Calculated properties

Fe6PtNi in P4/mmm, tetragonal was studied in LDA, where its density of states N(E) averaged over approximately E_F ± 0.2 eV equals 1.043 states/eV per atom, its degree of spin polarisation around E_F equals -53.25 % and its maximum local spin moment equals 2.648 μB.